PET-OMAD-S (machine-learned potential) predicts that a 2D slab of ordered YCI0.25Br0.75 has an alloy formation energy referenced to the corresponding YCBr and YCI sheets of 0.816 meV/atom.